Within r2SCAN+SOC, AlPtPd2 [C2/m] is found to have a volume of 14.6 Å³ per atom.
Within r²SCAN, Hg₂MgTe₃ [Imm2, #44] is found to have a volume of 34.9 Å³ per atom.
Within r²SCAN, Ba₄CuZn [P4/mmm, #123] is found to have a volume of 42.2 Å³ per atom.
Pb₅S₂Se₄Sn₃Te₂ [I4/mmm, #139] was studied in GGA-PBEsol, where its volume equals 28.4 Å³ per atom.